According to r2SCAN on r2SCAN+rVV10 geometries, a surface Si atom (bonded to 3 N, and to Cl of the adsorbate; 0.3 Å above the adsorbate-free surface's top heavy atom; one of 2 alike) beside intact adsorbed BCl3 on bare β-Si$_{3}$N$_{4}$ (10$\bar{1}$0) surface (coverage 0.76 × 10¹⁴ cm⁻²) (remark: at best metastable, as a reacted form is lower; a bond of the surface opens) has an atoms-in-molecules (AIM) charge on Si in the ground state of 3.02 e and a QTAIM charge of Si in the presence of the core hole, including the hole's charge of 2.85 e.
At the r2SCAN on r2SCAN+rVV10 geometries level, a Si atom (in C2H6ClSi; bonded to 2 C and Cl, and to Ti of the surface) of reacted SiMe2Cl2 (split into C2H6ClSi (on Ti) and Cl (on Ti)) on clean (100) surface of TiN (coverage 0.86 × 10¹⁴ cm⁻²) (remark: other products may be lower) shows an atoms-in-molecules (AIM) charge on Si in the ground state of 1.65 e, a QTAIM charge of Si in the presence of the core hole, including the hole's charge of 1.05 e and a core-hole-induced increase in the adsorbate's Bader electron count (overestimates CT) of 0.69.
At the r2SCAN on r2SCAN+rVV10 geometries level, a surface Si atom (bonded to 3 O, and to O of the adsorbate; 1.6 Å below the adsorbate-free surface's top heavy atom) beside reacted CO (turned into CH2NO (with NH2 from the slab, on Si)) on α-cristobalite SiO2(101) with 4.9 NH2 per nm² (coverage 0.61 per nm²) (remark: one of several forms of this termination; the surface is metastable, as it has a lower form; other products may be lower) shows an atoms-in-molecules (AIM) charge on Si in the ground state of 3.23 e and a QTAIM charge of Si in the presence of the core hole, including the hole's charge of 3.50 e.
At the r2SCAN on r2SCAN+rVV10 geometries level, a Si atom (in C4H13N2Si; bonded to H and 2 N, and to O of the surface) of the adsorbed product of the step O-H* + SiH(NMe2)3 → O-SiH(NMe2)2* + HNMe2 on surface-hydroxylated bixbyite-structured In$_{2}$O$_{3}$(111) bearing 3.4 bridge-bonded OH per nm² (coverage 0.56 × 10¹⁴ cm⁻²) (remark: the product may have lower forms) shows an atoms-in-molecules (AIM) charge on Si in the ground state of 3.00 e, a QTAIM charge of Si in the presence of the core hole, including the hole's charge of 2.81 e and a core-hole-induced increase in the adsorbate's Bader electron count (overestimates CT) of 0.32.